formula & system & theory & remark & result \\
\hline
amorphous SiO$_2$ slab with an areal density of 4.1 OH per nm² & etch step (*O)3Si(OH) + HF(g) + NH3(g) → (*O)3SiF + H2O(g) + NH3(g) (HF replacing OH, with NH3 as the proton's relay), one Si at the site coordinated before the step to O at 1.59, 1.61, 1.64 and 1.65 Å, 1.45 nm² simulation cell & RPBE//r2SCAN+rVV10 & not checked against measurements; one patch of a glass that a learned potential made; one site of one small amorphous model; the surface is metastable, as it has a lower form & pre-reaction coadsorption energy of both molecules, negative when bound -1.20 eV; ΔE$_{rxn}$ (separated reactants → separated products) -0.38 eV; energy change from the separated reactants to the products as adsorbed, desorption not included -0.80 eV; desorption energy (E$_{des}$) of both product molecules 0.42 eV \\
β-Si3N4(0001) with 6.0 NH2 and 6.0 NH per nm² & etch step (*N)2(*NH)Si(OH) + HF(g) + H2O(g) → (*N)2(*NH)SiF + H2O(g) + H2O(g) (HF replacing OH, with H2O as the proton's relay), 1.50 nm² cell & HSE06-D3(BJ)//r2SCAN+rVV10 with a ωB97M-V cluster correction & not checked against measurements & ΔE$_{ads}$ of the co-adsorbed reactant pair (negative if favorable) -1.21 eV; ΔE (separated reactants → separated products) -0.23 eV; energy of reaction from infinitely separated reactants to surface-bound products prior to desorption -1.19 eV; combined desorption energy of the two volatile products 0.96 eV \\
Si(100)-(2×1) slab fully H-capped at the dimers, one H per dimer atom & etch step (*Si)2(*SiH)SiH + H2O(g) + NH3(g) → (*Si)2(*SiH)Si(OH) + H2(g) + NH3(g) (H2O replacing H, with NH3 as the proton's relay), surface area of 1.18 nm² per cell & HSE06-D3(BJ)//r2SCAN+rVV10 & not checked against measurements & pre-reaction coadsorption energy of both molecules, negative when bound -0.66 eV; ΔE$_{rxn}$ (separated reactants → separated products) -0.46 eV; energy change from the separated reactants to the products as adsorbed, desorption not included -0.88 eV; desorption energy (E$_{des}$) of both product molecules 0.42 eV \\